Simulation summary

[DFT-HSE06] Bi2S2BrCl in Pmn21, #31 (remark: doubtful: it includes the strain energy of another functional's geometry): ΔH_mix relative to BiSBr (Pnma) and BiSCl (Pnma) = 2.042 meV/atom